DFT results

r2SCAN+U gives Li4SrLa15Co4O32 (space group C2) a maximum magnetic moment on an individual atom of 1.70 μ_B, a volume magnetization μ0M of 0.00 T and a FM stabilisation energy against the most favourable competing order of -5 meV per magnetic atom.
r2SCAN meta-GGA gives AcAlO3 (space group Pm-3m) a volumetric mass density of 8.71 g cm⁻³, an energy above the lowest-energy combination of other phases of -111 meV/atom and a cohesion energy of 6.72 eV atom⁻¹.
r2SCAN+rVV10 gives Sn2TaO6 (space group P-31c) a volumetric mass density of 7.58 g cm⁻³, an energy above the lowest-energy combination of other phases of 220 meV/atom, a cohesion energy of 5.75 eV atom⁻¹ and a density of states at the Fermi level of 0.30 per eV per atom.
diffusion Monte Carlo on cohesion (with LDA's fixed nodes, against r2SCAN) predicts that Ba4ZrN4 (space group P-1) has a change in cohesive energy on going from DFT to diffusion QMC of -0.08 eV atom⁻¹.
r2SCAN meta-GGA gives Fe3Rh5Si2 (space group R-3m) a heat of formation of -0.5 eV atom⁻¹.
r2SCAN+U gives Li2CrVO4 (space group I-4m2) (remark: the magnetic order is undecided) a total magnetic moment per atom of 0.0 μ_B/atom.
r2SCAN meta-GGA gives Ti2Mn3Si (space group R-3m) a maximum magnetic moment on an individual atom of 2.38 μ_B, a volume magnetization μ0M of 0.17 T and an absolute DOS spin polarization at EF of 4 %.
r2SCAN+rVV10 gives FeTe (space group Cmme) a total magnetic moment per atom of 0.0 μ_B/atom.
r2SCAN+rVV10 gives Cu3Nb2N3S (space group Pca21) a total magnetic moment per atom of 0.0 μ_B/atom.
HSE06 hybrid DFT predicts that Sr4Sb2Te (space group I-42d) has a calculated energy gap of 2.0 eV.
r2SCAN meta-GGA gives Mg3ScAlN4 (space group P63mc) a volume per atom of 11 Å³/atom.
r2SCAN meta-GGA gives U2TiC2 (space group Cmcm) a heat of formation of -0.4 eV atom⁻¹.